Simulation summary

PBE0@PBE gives Ca3AsI3 perovskite a theoretical smallest direct gap of 2.859 eV.

PBE gives InP (R-3m) a theoretical smallest direct gap of 0.437 eV. In the lab, InP (sphalerite, F-43m) shows a band gap of 1.35 eV (at Γ).

HSE06 gives GaInO3 (R-3c) a theoretical smallest direct gap of 3.147 eV. Experimentally, GaInO3 (β-Ga2O3 type, C2/m) has a band gap of 3.3 eV (approximate).

HSE06@PBE gives Hg2TeO3 (Pma2) (at a pressure of 2 GPa) (remark: doubtful: the step to a band edge, which was taken from another method's bands, may not hold here) a theoretical smallest direct gap of 2.558 eV.